{"compound": "the aqueous half-reaction [Fe(CN)2(H2O)4]⁺ + e⁻ ⇌ [Fe(CN)2(H2O)4]", "system": "ligand, in any protonation state: cyanide", "method": "ωB97M-V/SMD//B3LYP-D4 with 12 explicit outer waters", "remark": "the method's mean absolute error on like measurements is 0.19 V", "standard reduction potential vs SHE [V]": 1.05}
{"compound": "boron nitride (BN)", "space_group": "F4̄3m", "method": "r2SCAN", "Bader charge of B (on the site beside 4 N) [e]": 2.24, "Bader charge of N (on the site beside 4 B) [e]": -2.24}